First-principles data

SnGe6C [P3m1], +2% axial strain in the [0001] direction
functional: PET-MAD-S 1.6 (machine-learned potential)
cell volume per atom: 21.4 Å3/atom

Hf2ZrS6 [P-3m1]
functional: GW (G₀W₀@PBE)
theoretical bandgap: 1.78 eV